Computed values

At the GFN1-xTB (tight binding) level, a neutral Nb-on-W antisite in NbWS4 (P-6m2) (24-atom cell) shows a near-Fermi-level density of states (DOS, window half-width ≈ 0.4 eV) of 0.692 states/eV per atom.
According to AM05, a neutral vacant Si site (site 5 of 5) in GeSi₅N₈ (#6) (28-atom cell) has a calculated largest spacing between adjacent energy levels near the Fermi level of 3.218 eV and a calculated energy of the lowest unoccupied state relative to the highest occupied state of 0.000 eV.
At the MEAM (force field) level, cubic Pt₃Al shows a mean atomic volume of 14.5 Å³ per atom.
At the PBE level, a neutral vacant Al site (site 1 of 6) in TiTa₂NbAl₁₂ (#47) (32-atom cell, from the pure elements) shows a formation energy of 2.17 eV.
According to PBEsol, the (001) surface plane of pseudobrookite-type trititanium pentoxide (9.9 Å film) has an average distance from each atom to its closest neighbor of 1.883 Å, a slab thickness d between the centres of the outermost atoms of 8.609 Å and a shortest interatomic distance of 1.762 Å.
At the LDA level, PtTe (R-3m) shows a near-Fermi-level density of states (DOS, window half-width ≈ 0.2 eV) of 0.487 states/eV per atom and an average Fermi velocity of 8.148 10⁵ m/s.
At the PBEsol level, the (010) surface of W3Mo2 (Fmmm) (9.0 Å film) shows a calculated Eg of 0.00 eV.
At the rVV10 level, neutral antisite P on the As sublattice in CrPAs (#12) (36-atom cell, from the pure elements) (remark: doubtful: it includes the strain energy of another functional's geometry) shows a formation energy of -0.62 eV.
At the SevenNet-l3i5 (machine-learned potential) level, the (112̄0) surface plane of Y₂ScInN₄ (#166) (8.4 Å film) shows a surface energy σ of 1.91 J/m^2.
At the PBEsol level, the (101̄0) surface plane of HfN (hafnium nitride) (#194) (5.5 Å film) (remark: doubtful) shows a near-Fermi-level density of states (DOS, window half-width ≈ 0.2 eV) of 0.292 states/eV per atom.
When Fe (Im-3m) is measured, the work function is 4.65 eV (polycrystal, preferred literature value). According to PBE, the (0001) surface plane of hcp iron (#194) (21.1 Å film) (remark: doubtful) has a workfunction of 5.18 eV.
At the PBE level, the (001) surface plane of MgPb (#12) (21.4 Å film) shows a near-Fermi-level density of states (DOS, window half-width ≈ 0.2 eV) of 0.446 states/eV per atom.